First-principles data

Within r²SCAN+rVV10//rev-vdW-DF2, the reaction AlH2* → AlH* + H* on Al/Cu-terminated η2-CuAl(001) (axes b < c < a) (remark: this method puts whole depositions too far uphill) is found to have a reaction energy with each species adsorbed separately of 0.21 eV.
the reaction CH3NH2* → CH3* + NH2* on Si/Ti-terminated Ti5Si3(0001) was studied in RPBE//rev-vdW-DF2 (remark: not checked against measurements; the program warned about an electronic state), where its reaction energy with each species adsorbed separately equals -1.41 eV.
the reaction AlH(N(CH3)2)2* → Al(N(CH3)2)2* + H* on Al-terminated NiAl(100) was studied in r²SCAN+rVV10//rev-vdW-DF2 (remark: this method puts whole depositions too far uphill), where its reaction energy with each species adsorbed separately equals 0.05 eV.
Within r²SCAN on r²SCAN+rVV10 geometries, the reaction Si-N + H2S → Si-SH + H-N of one molecule with one Si-N bond in amorphous-phase Si2N2O (single bond of length 1.72 Å chosen for a low saddle-point energy, nearest neighbours 1 O and 3 N for the attacked Si and 3 Si for the leaving N, angles to the bond at the latter 87° and 122°) (remark: the same calculation in r2SCAN+rVV10 missed its lab check on reaction energies; a learned potential made the glass; the attacked bond doesn't fully break) is found to have an energy of the product minus that of the free molecule plus the empty glass of 1.22 eV.
Within rev-vdW-DF2//r²SCAN+rVV10, the reaction ZnEt2 → ZnEt* + Et* (dissociative adsorption) on clean titanium (0001) surface (1.19 nm² supercell) (remark: not checked against measurements; its electronic state is in doubt; r2SCAN+rVV10's magnetism here may be an artefact) is found to have a reaction energy ΔE, separated reactants → product of -3.01 eV and a reaction energy at the most stable site found, from separated reactants to product of -3.06 eV.
Within RPBE//r²SCAN+rVV10, the reaction SH* → S* + H* (decomposition of an adsorbed fragment; the group's H moves to a surface As atom that is bonded to its site) at two bonded surface atoms (Ga-SH and As-H) on otherwise bare GaAs(110) (1.35 nm² supercell) (remark: not checked against measurements) is found to have a ΔrE of 1.20 eV and a reaction energy to the product, at the best site found of 0.76 eV.
Within RPBE//rev-vdW-DF2, the reaction Ta(N(CH3)2)4(NH)* + H* → Ta(N(CH3)2)3(NH)* + HN(CH3)2* on N-terminated ε-TaN(10-11) (remark: this method puts whole depositions too far uphill) is found to have a reaction energy with each species adsorbed separately of -1.78 eV.
The reaction Zn-O + H2O → Zn-OH + H-O of one molecule with one Zn-O bond in amorphous-phase ZnSnO3 (one scissile bond of 2.01 Å picked for a low-energy TS, attacked Zn centre bearing 4 O, departing O bearing 2 Sn and 1 Zn at 98° and 132° to the scissile bond) was studied in r²SCAN on r²SCAN+rVV10 geometries (remark: the same calculation in r2SCAN+rVV10 missed its lab check on reaction energies; a learned potential made the glass; other bonds change too; the search is unsure in glasses with a metal; includes a lasting rearrangement of the glass), where its energy of the product minus that of the free molecule plus the empty glass equals -0.02 eV.